Computed values

H-terminated Si(100)-(2×1), one H per dimer atom, etch step (*Ge)2(*GeH)SiH + H2O2(g) → (*Ge)(*GeH)SiH(OH) + *Ge(OH) (H2O2 breaking the Si-Ge back bond; Ge in place of three of the site's Si neighbours), 1.18 nm² cell / ωB97M-V//r²SCAN+rVV10 (remark: not checked against measurements) / E_ads of the reactant prior to reaction (more negative = stronger binding) -0.29 eV / product energy with respect to the separated reactants -3.76 eV
a-SiO2 with a surface fluorine concentration of 4.1 at./nm², etch step (*O)SiF3 + ClF3(g) → *OClF2 + SiF4(g) (ClF3 breaking the last Si-O back bond; once the site has reacted with 1 HF), at the Si that starts bonded to F at 1.56, F at 1.57, F at 1.57 and O at 1.61 Å, whose 1.61 Å bond breaks, 1.45 nm² cell / HSE06-D3(BJ)//r²SCAN+rVV10 with a CCSD(T) cluster correction (remark: not checked against measurements; one patch of a glass that a learned potential made; one site of one small amorphous model; the surface is metastable, as it has a lower form) / E_ads = E(surface + reactant) − E(surface) − E(reactant) -0.18 eV